Calculated properties

| compound | space group | method | remark | result |
|---|---|---|---|---|
| triclinic C24H16Br4Cu2FeN8 | P-1 | r2SCAN+rVV10 | - | single-crystal elastic constant C45 -0.9 GPa; single-crystal elastic constant C46 -4.0 GPa; single-crystal elastic constant C56 -0.2 GPa |
| orthorhombic HfTiNi | Cmcm | r2SCAN meta-GGA | - | N(EF) including spin-orbit coupling 0.73 per eV per atom; cohesive energy Ec including the spin-orbit interaction 5.34 eV per atom |
| Mg6PdIn5 | Cmmm | r2SCAN meta-GGA | - | real part of the dielectric function at 633 nm -21; imaginary permittivity ε″ at 633 nm 23 |
| tetragonal TiGeO3 | I4/m | r2SCAN+U+rVV10 | - | O 2p orbital occupancy per atom 4.9; band center ε_2p − E_VBM of occupied O states -3.40 eV |
| triclinic C7H10ClN3O3S | P-1 | HSE06 hybrid DFT | - | theoretical VBM–CBM gap 4.75 eV |
| monoclinic Pd7Cu2 | C2/m | r2SCAN meta-GGA | - | dNN(Pd–Cu) 2.64 angstrom; smallest palladium–palladium separation d_min 2.69 angstrom |
| orthorhombic Hf5B6 | Cmmm | r2SCAN meta-GGA | - | (ρλ)_max (worst transport axis) 32.6 ×10⁻¹⁶ Ω m² |
| rhombohedral Ti6Cr7 | R-3m | r2SCAN meta-GGA | - | DOS at the Fermi level 0.83 per eV per atom |
| orthorhombic ScPtIn | Pnma | r2SCAN meta-GGA | - | In quadrupolar coupling constant CQ (absolute value) 232 MHz; highest In NQR frequency 38.0 MHz |
| defect chalcopyrite CdAl2Te4 | I-4 | r2SCAN+rVV10 | - | Cd 4d orbital occupancy per atom 10; band center ε_4d − E_VBM of occupied Cd states -8.19 eV; Al 3p orbital occupancy per atom 1.8; Te 5s orbital occupancy per atom 1.7; band center ε_5s − E_VBM of occupied Te states -10.66 eV; Te 5p orbital occupancy per atom 4.5 |
| orthorhombic Sr2Pd5As3 | Ibam | r2SCAN meta-GGA | - | (ρλ)_max (worst transport axis) 41.4 ×10⁻¹⁶ Ω m² |
| Sr2NdCu2NbO8 | I4/mcm | HSE06 hybrid DFT | 4f levels left out | theoretical direct band gap 3.17 eV |